Calculated properties

Within r2SCAN+D3(BJ), W₂Ta₂S₅Te₃ (P3m1) is found to have a density of 8.258 g/cm³, a mean distance to the nearest neighbour of 2.521 Å, a lattice constant a of 3.372 Å, a lattice constant c of 26.00 Å and a mean distance from the Ta site to its 6 nearest neighbours of 2.606 Å.